Simulation summary

monoclinic Sc2TlInSe4 (No. 10) by DFT (PBEsol) => mixing energy relative to ScInSe2 and ScTlSe2 in the R-3m structure 1.094 meV atom⁻¹